We ran r²SCAN+rVV10 on vacancy-compensated Gd-doped Hf0.5Zr0.5O2 in the antipolar Pbca structure, 12.5% Gd on cation sites, 3.12% V_O on O sites (epitaxially strained to the (001) plane of the polar phase at 0% biaxial strain, in its own lowest-energy orientation, single Hf14Zr14Gd4O62 SQS) and found that its effective coordination number of O is 3.4 and its mean bond length of O is 2.147 Å.
We ran r²SCAN+rVV10 on vacancy-compensated Lu-doped Hf0.5Zr0.5O2 in the antipolar Pbca structure, 6.25% Lu on cation sites, 1.56% V_O on O sites (epitaxially strained to the (001) plane of the polar phase at -2% biaxial strain, in its own lowest-energy orientation, single Hf15Zr15Lu2O63 SQS) and found that its effective coordination number of O is 3.4 and its mean bond length of O is 2.140 Å.
When antipolar HfO2 (orthorhombic, Pbca, No. 61) with cation-site occupancies of 6.25% Y and 6.25% Gd and a compensating O-site vacancy fraction of 3.12% (zero stress, one Hf28Y2Gd2O62 special quasirandom structure (SQS)) is calculated with r²SCAN+rVV10, the effective coordination number of O is 3.3 and the mean bond length of O is 2.137 Å.